Simulation summary

| Formula | Symmetry | Case | Theory | Remark | 3D migration barrier [eV] | Maximum saddle-point energy of the dopant-moving jumps, with the lowest dopant–vacancy pair as zero [eV] |
|---|---|---|---|---|---|---|
| RuTi | Pm3̄m, No. 221 | vacancy-assisted Fe migration, on Ru's site, paired with a vacancy of Ru | RPBE on r2SCAN geometries | not checked against measurements; an upper bound; activation energies built on it missed their lab check | 3.94 | 3.20 |